First-principles data

With r²SCAN, we obtain for MgHg(SO4)2 (C2/m, #12) a Hg 5d orbital occupancy per atom of 9.9, a DOS-weighted average of E − E_VBM over occupied Hg 5d states of -4.81 eV, a S 3p orbital occupancy per atom of 1.2, a DOS-weighted average of E − E_VBM over occupied S 3p states of -6.30 eV, an O 2p orbital occupancy per atom of 5.0 and a DOS-weighted average of E − E_VBM over occupied O 2p states of -3.12 eV. With r2SCAN+rVV10, we obtain for Rh2SeSCl2 (Cm, #8) an E_form of -0.8 eV atom⁻¹.